Calculated properties

At the PBEsol level, Ni$_3$Ru$_2$ in Immm shows a computed bandgap of 0.00 eV.
According to r2SCAN+SOC, Bi$_2$SbSc$_6$Te$_3$ in C2/m (-3% biaxial strain in the (001) plane) has a computed bandgap of 0.00 eV.